First-principles data

When ordered Hf0.25Zr0.75 (P6/mmm) is calculated with r2SCAN meta-GGA, the density is 8.24 g/cm³, the energy above competing phases is 1 meV/atom, the cohesive energy is 5.88 eV/atom and the states at Fermi level is 0.71 per eV per atom.
When Bi3AsSe3 (R3m) is calculated with r2SCAN meta-GGA, the shear modulus is 18 GPa and the Young's modulus is 45 GPa.
We ran r2SCAN meta-GGA on the neutral Zn vacancy (V_Zn) in MgZn2Se3 (Cc) (Zn-rich regime) and found that its formation energy is 4.09 eV.
When wurtzite GaAs (P63mc) is calculated with r2SCAN+rVV10, the calculated band gap is 1.04 eV. Experiment gives GaAs (F-43m) a band gap of 1.5 eV (300 K).